DFT results

Crystal  Symmetry  Case  Method  Result
Li3AlH6  R-3  +3% uniaxial strain along [0001]  GGA-PBE  computed smallest valence-to-conduction band gap at the same k-point 3.824 eV
In3Ga3N2As4  Pm, No. 6  -  GGA-PBEsol  ⟨d⟩ from the N site to its 4 NNs 2.169 Å